{"formula": "amorphous 1:3:2 indium-gallium-zinc oxide", "case": "H atom (neighbours Ga at 1.54 Å (which has 3 O), Zn at 2.07 Å (3 O); nearest O at 2.51 and 2.60 Å) at an O vacancy holding two H (charge 0; as two H on metals; the missing O was bonded to 1 In, 1 Ga and 2 Zn; nearest metals Zn at 1.7 Å, Ga at 1.9 Å, Zn at 2.3 Å, In at 2.4 Å and Zn at 3.5 Å)", "xc": "HSE06 on r2SCAN geometries", "remark": "such values missed their lab check, which had only other elements; a learned potential made the glass", "²H quadrupolar coupling constant (C_Q) [MHz]": 0.081, "asymmetry parameter η of the electric field gradient tensor": 0.17}
{"formula": "non-crystalline SiOCN with 11 atom % H (represented by Si40O40N18C10H14)", "case": "reaction Si-O + H2O → Si-OH + H-O of one molecule with one Si-O bond, one typical scissile bond of 1.66 Å, first coordination shell of the attacked Si: 2 O, 1 N, 1 C, of the leaving O: 2 Si subtending 120°", "xc": "rev-vdW-DF2 on r2SCAN+rVV10 geometries", "remark": "not checked against measurements; the glass is a bond-switching model", "ΔE(free molecule + empty glass → pre-reaction complex) [eV]": -0.38}
{"formula": "(110) facet of ZnF2", "case": "reaction Zn* + 2 F* + 2 SiH4(g) → Zn vacancy + ZnH2(g) + 2 SiH3F(g) at a top Zn atom (originally bonded to 5 F), 1.65 nm² surface cell", "xc": "r2SCAN+rVV10", "remark": "this method missed its lab check on which materials etch", "net reaction energy per atom removed [eV]": 2.76}
{"formula": "amorphous In-Ga-Zn oxide (In:Ga:Zn = 3:1:1)", "case": "O atom (bonded to 2 In and 2 Zn; 2.50 Å from the defect) at interstitial H (charge -1; as H on metal; nearest metals Zn at 1.6 Å, Zn at 1.7 Å, In at 2.6 Å, In at 2.7 Å and In at 3.5 Å)", "xc": "LAK on r2SCAN geometries", "remark": "such values missed their lab check; a learned potential made the glass; usually not the lowest form at this charge; includes a lasting rearrangement of the glass", "¹⁷O quadrupolar coupling constant C_Q [MHz]": 2.35}
{"formula": "CuAl2", "sg": "I4/mcm", "case": "Cu-site Nb", "xc": "DFT (r2SCAN)", "remark": "not checked against measurements", "formation energy relative to the most stable Nb site in the extreme Cu-rich limit, where a native defect has zero formation energy [eV]": 2.31, "formation energy relative to the most stable Nb site in the extreme Al-rich limit, where a native defect has zero formation energy [eV]": 0.97, "relative formation energy of Nb (most stable site = 0) at chemical potentials midway between the two limits [eV]": 1.64}
{"formula": "amorphous SiO2 film surface with an areal OH density of 4.1/nm²", "case": "reaction [CHO2]* + Mo(CO)6 → [CHO2]Mo(CO)5* + CO at a full inhibitor layer of HCOOH (bound by HCOOH + OH* → CHO2* + H2O; 4.1 per nm²), less one molecule per cell,, 1.45 nm² supercell", "xc": "ωB97M-V//r2SCAN+rVV10", "remark": "not checked against measurements; from a constrained structure, not a true saddle; one patch of a glass that a learned potential made; the slab has a lower form", "TS energy relative to separated reactants [eV]": 0.63, "energy barrier with respect to the adsorbed state [eV]": 1.59}
{"formula": "bare (110)-oriented tantalum surface", "case": "ordered monolayer of the phosphonic acid C8H19O3P (R-PO(OH)2 → RPO3H* + ½ H2, R = octyl), 4.35 molecules per square nanometre, with 1 in the computational cell", "xc": "r2SCAN+rVV10 on rev-vdW-DF2 geometries", "remark": "this kind of calculation missed its lab check; such changes were mostly too negative", "ΔWF upon coating [eV]": -2.68}
{"formula": "NH-covered TiN(111) with one group on every site that the next nitrogen layer would occupy", "case": "reaction N-H* + Hf(NMe2)4 → N-Hf(NMe2)3* + HNMe2 (Hf(NMe2)4 = tetrakis(dimethylamido)hafnium), 0.93 nm² supercell", "xc": "r2SCAN+rVV10", "remark": "crowded by its periodic images", "d_TS(H–N) of the bond formed in the reaction [angstrom]": 1.27, "d_TS(Hf–N) of the bond formed in the reaction [angstrom]": 2.40, "N–H separation at the saddle point for the bond that breaks [angstrom]": 1.28, "Hf–N separation at the saddle point for the bond that breaks [angstrom]": 2.21, "lower bound on the imaginary frequency of the transition state [cm-1]": 719, "zero-point correction to the TS energy referenced to the separated reactants [eV]": 0.00}
{"formula": "p(2×2)-O/Ir(111) (0.25 ML, fcc hollow)", "case": "Hf atom (bonded to 4 Cl, and to O of the surface) of intact adsorbed HfCl4, 0.98 nm⁻² coverage", "xc": "PBEsol ΔSCF on r2SCAN+rVV10 geometries", "remark": "not checked against measurements; less sure for a transition metal in a compound", "Hf 4f7/2 BE shift from Hf with 4 bonded Cl neighbors in HfCl4 vapor (WF of the adsorbate-free surface added) [eV]": -2.28}
{"formula": "bare RuAl(110)", "case": "surface Ru atom (bonded to 6 Al and 4 Ru, and to C and O of the adsorbate; 0.1 Å above the adsorbate-free surface's top heavy atom) beside reacted HCOOH (split into CHO2 (on Al and Ru) and H (on Ru)), coverage 1.00 per nm²", "xc": "RPBE ΔSCF on r2SCAN+rVV10 geometries", "remark": "its lab check passed, but had no case like this; other products may be lower", "Ru 3d5/2 relative binding energy (substrate line set to zero) [eV]": 0.06}
{"formula": "corundum (Al2O3)", "case": "Al-vacancy-assisted migration of Al-site Y, path: the lowest for long-range travel, charge -3", "xc": "DFT (r2SCAN)", "remark": "a rival form or path lies close; not checked against measurements", "lowest principal value of the elastic dipole difference, saddle point minus orientation-averaged ground state (positive = expansive) [eV]": -13.0, "intermediate principal component of the activation elastic dipole, saddle point minus orientation-averaged ground state (positive if it expands the crystal) [eV]": 11.4, "highest principal value of the activation elastic dipole tensor (saddle point minus orientation-averaged ground state, positive for expansion) [eV]": 26.7}
{"formula": "c-BP", "case": "B-site Al, defect charge q = 0, n_def = 1 × 10^20 cm^-3, T = 300 K, RTA solution", "xc": "HSE06 (partly with r2SCAN force constants) + T-matrix and Boltzmann transport", "remark": "the same calculation in r2SCAN missed its lab check", "frequency below which phonons carry 50% of the heat [THz]": 3.6, "phonon MFP Λ at κ_cum/κ_L = 50% [nm]": 930}
{"formula": "gas-phase reaction LaBr3 + H2O → LaBr2(OH) + HBr", "xc": "CCSD(T)//PBE0-D3(BJ)", "remark": "not checked against measurements", "molar enthalpy of reaction, Δ_rH_m, at 298 K [kJ/mol]": 44.7}
{"formula": "InGaZnO4", "sg": "P2/m", "case": "Li on Zn's site next to N on O's site, with its cations ordered, in its lowest form at each charge", "xc": "DFT (r2SCAN)", "remark": "the supercell may bias an open shell's anisotropy; not checked against measurements", "lowest diagonal component of the elastic dipole tensor in its principal axes, for charge state +3 and a Fermi level at the valence band edge (positive if it swells the crystal) [eV]": 8.2, "intermediate principal value of the elastic dipole tensor (positive = expansive) for charge state +3, Fermi level at the VBM [eV]": 12.7, "highest principal component of the elastic dipole tensor, P_max (charge state +3, Fermi level at the valence band maximum, positive for expansion of the host) [eV]": 23.8}
{"formula": "interstitial S atom located within the sheet of suspended monolayer GaS", "xc": "hybrid DFT (HSE06)", "remark": "such values missed their lab check", "(-/0) charge transition level above the VBM [eV]": 3.40, "(-/0) charge transition level below the CBM [eV]": -0.16, "ε(0/-1) vs. vacuum [eV]": -3.38, "(0/2+) charge transition level above the VBM [eV]": -0.02, "(0/2+) charge transition level below the CBM [eV]": 3.26, "ε(+2/0) vs. vacuum [eV]": -6.79}
{"formula": "pyrite CuS2", "case": "relaxed using the r2SCAN functional", "xc": "r2SCAN + Boltzmann transport with a constant relaxation time", "remark": "this method missed its lab check on Hall coefficients for a constant mean free path", "initial slope dρ_H/dB of the ordinary Hall resistivity at 295 K (negative if electron-like) [×10⁻¹⁰ m³/C]": 2.81}
{"formula": "free-standing (100) slab of polar orthorhombic (Pca21) ZrO2 with 7 cation layers", "case": "bulk polarization along c, pristine surfaces", "xc": "r2SCAN+rVV10", "remark": "not checked against measurements", "layer-averaged bond length for cation layer 1 (layer 1 outermost, both faces averaged) [angstrom]": 2.057, "layer-averaged bond length for cation layer 2 (layer 1 outermost, both faces averaged) [angstrom]": 2.121, "layer-averaged bond length for cation layer 3 (layer 1 outermost, both faces averaged) [angstrom]": 2.137, "layer-averaged bond length for cation layer 4 (layer 1 outermost, both faces averaged) [angstrom]": 2.140}
{"formula": "C", "sg": "Fd-3m", "case": "[111] tensile test at a constant confining pressure of 8 GPa, other stresses relaxed, stress and strain measured from the hydrostatically compressed state", "xc": "DFT (r2SCAN)", "true tensile stress at 13.2% strain [GPa]": 94.4, "true tensile stress at 13.8% strain [GPa]": 94.5, "true tensile stress at 14.4% strain [GPa]": 93.6, "true tensile stress at 15% strain [GPa]": 89.5}
{"formula": "antipolar orthorhombic (Pbca) ZrO2 with Ge on 12.5% of the cation sites, with the dopants filling adjacent cation planes in turn, normal to the polar phase's a axis", "case": "fully relaxed Zr28Ge4O64 supercell", "xc": "r2SCAN+rVV10", "average Bader charge of Ge [e]": 2.50, "average Bader charge of Zr [e]": 2.69, "average Bader charge of O [e]": -1.33}
{"formula": "Ru (0001), bare", "case": "reaction Ru(chd)(CO)3 → C9H7O3Ru* + H* (by C-H scission; Ru(chd)(CO)3 = tricarbonyl(1,3-cyclohexadiene)ruthenium) at a full inhibitor layer of acetic acid (bound by AcOH → C2H3O2* + ½ H2; 7.6 per nm²), less one molecule per cell,, cell footprint 1.57 nm², gas pressure set to 10 Pa", "xc": "transition-state theory on rev-vdW-DF2//r2SCAN+rVV10", "remark": "not checked against measurements; with estimated vibrations", "k_B T² d ln k/dT for the reaction from the adsorbed state at 250 °C [eV]": 1.74, "log10(k/s⁻¹) from the adsorbed state at 250 °C": -6.5, "log10 of the reactive uptake coefficient at 250 °C": -22.2}
{"formula": "K3Au5In", "sg": "Imma", "case": "r2SCAN structure, axes a < c < b", "xc": "PBEsol + Boltzmann transport with a constant mean free path", "remark": "not checked against measurements", "[ρ(B) − ρ(0)]/ρ(0) (orbital, B ⊥ J, mean of three axes, Bλ = 100 T nm) [%]": 4.7, "[ρ(B) − ρ(0)]/ρ(0) (orbital, B ⊥ J, mean of three axes, Bλ = 1000 T nm) [%]": 87, "longitudinal Lorentz-force magnetoresistance Δρ/ρ_0 (three-axis mean, B × mean free path = 100 T nm) [%]": 2.8, "longitudinal Lorentz-force magnetoresistance Δρ/ρ_0 (three-axis mean, B × mean free path = 1000 T nm) [%]": 35}
{"formula": "PtAl2 (331)", "sg": "Fm-3m", "case": "outer planes as cut: Pt/Al/Al/Pt at depths of 0.0/0.3/1.0/1.4 Å", "xc": "RPBE//rev-vdW-DF2", "remark": "not checked against measurements", "E_surf (at mid-range chemical potentials) [J m⁻²]": 1.50}
{"formula": "gaseous GeMeBr", "case": "name: bromo(methyl)germanium", "xc": "ωB97M-V//ωB97X-D3(BJ)", "change in cation energy upon geometry optimization from the neutral structure [eV]": -0.35, "anion relaxation energy (E_relaxed − E_neutral geometry) [eV]": -0.18}
{"formula": "gaseous MoMe2", "case": "name: dimethylmolybdenum", "xc": "binary-encounter-Bethe (BEB) theory on Hartree-Fock orbitals with an ωB97M-V threshold", "remark": "not checked against measurements; Hartree-Fock's electronic state may differ from DFT's", "σ_max (total electron-impact ionization) [Å²]": 12.1, "peak position of the electron-impact ionization cross section [eV]": 68}
{"formula": "clean m-WO3(001)", "case": "surface O atom (bonded to W; level with the surface's top heavy atom; one of 4 alike)", "xc": "r2SCAN on r2SCAN+rVV10 geometries", "ground-state Bader charge of O [e]": -0.78, "Bader atomic charge q(O) in the core-hole final state, hole charge counted [e]": -0.50}
{"formula": "gaseous W(CO)2(NO)", "case": "name: dicarbonyl(nitrosyl)tungsten", "xc": "ωB97X-D3(BJ)", "W–C distance (center to ligand) [angstrom]": 1.948, "distance between W and N [angstrom]": 1.792, "θ(C–W–C) [°]": 83, "smallest carbon–tungsten–nitrogen angle [°]": 93, "θ_max(C–W–N) [°]": 101}
{"formula": "otherwise clean mixed-dimer GaP(001)-(2×4) surface", "case": "reaction H2(g) + CH3* → H* + CH4(g) (exchange with a surface group; the molecule's H atom bonds to the surface group's C atom, and the rest of the molecule stays on the surface) at a surface Ga atom, neighbouring P capped by H, 2.36 nm² simulation cell", "xc": "RPBE//r2SCAN+rVV10", "remark": "not checked against measurements", "activation energy with respect to the adsorbed reactant [eV]": 1.90, "transition state energy with respect to the isolated reactants [eV]": 1.94, "reverse activation energy from the adsorbed products [eV]": 2.35, "overall barrier height, largest energy difference between any state and a later, higher one, counting desorption [eV]": 1.94}
{"formula": "gas-phase dissociative ionization e⁻ + SiMe3(SH) → SiMe3⁺ + SH + 2 e⁻", "xc": "CCSD(T)//ωB97X-D3(BJ)", "remark": "not checked against measurements", "reaction threshold energy from thermochemistry at 0 K [eV]": 10.29}
{"formula": "3C-SiC", "sg": "F-43m", "case": "Ca on C's site, charge +3, 1 unpaired electron, Ca relaxed off the site, no free-carrier scattering, 1e20 defects/cm³, 300 K, relaxation-time approximation", "xc": "PBEsol (partly with r2SCAN force constants) + T-matrix and Boltzmann transport", "remark": "the same calculation in r2SCAN missed its lab check on dopants that give free carriers; the defect's scattering is probably a little low; leaves out scattering by the defect's spin or reorientation; may not be converged in the phonon mesh; from a small supercell, whose images affect the defect strongly", "frequency below which phonons carry 50% of the heat [THz]": 1.8, "phonon MFP Λ at κ_cum/κ_L = 50% [nm]": 3100}
{"formula": "Al2Sc", "sg": "Fd-3m", "case": "randomly distributed Sc_Al substitutional defects, 5.9 defects per 100 lattice sites, i.e. 9% of the Al sublattice", "xc": "DFT-PBEsol", "closest Sc···Sc contact [angstrom]": 2.66, "smallest separation between any scandium atom and its nearest aluminum neighbour [angstrom]": 2.69, "closest Al···Al contact [angstrom]": 2.59}
{"formula": "Al(C2H5)2(acac) adsorbed on Al/Ir-terminated IrAl(110)", "case": "acac: acetylacetonate", "xc": "r2SCAN+rVV10//rev-vdW-DF2", "remark": "the same calculation in rev-vdW-DF2 missed its lab check on binding energies; a bond is so stretched that an adsorbate may be little more than its pieces", "harmonic-oscillator adsorption free energy at 10 Pa, 200 °C [eV]": -0.64, "harmonic-oscillator adsorption free energy at 10 Pa, 300 °C [eV]": -0.26, "harmonic-oscillator adsorption free energy at 10 Pa, 400 °C [eV]": 0.12}
{"formula": "gaseous GeH(OH)", "case": "name: hydrido(hydroxo)germanium", "xc": "ωB97X-D3(BJ)", "vibrational zero-point energy [eV]": 0.550}